Simulation summary

PBEsol run on Pca2₁ ZrO2 with 3.12% Mg on cation sites, compensated by vacancies on 1.56% of O sites, clamped to the polar phase's (111) plane at +1% biaxial strain, in its own lowest orientation, one quasi-random Zr31MgO63 cell (remark: not checked against measurements) finished: short lattice constant of the pseudocubic cell = 5.073 Å, intermediate axis length of the pseudocubic unit cell = 5.093 Å, longest pseudocubic lattice parameter = 5.273 Å
r2SCAN run on Si-doped tetragonal HfO2 (P42/nmc) with 6.25% of the cation sites substituted, clamped to the polar phase's (001) plane at -1% biaxial strain, in its own lowest orientation, one quasi-random Hf30Si2O64 cell (remark: not checked against measurements; the tetragonal cell is distorted, and is tetragonal only on average) finished: short lattice constant of the pseudocubic cell = 4.947 Å, intermediate axis length of the pseudocubic unit cell = 5.080 Å, longest pseudocubic lattice parameter = 5.245 Å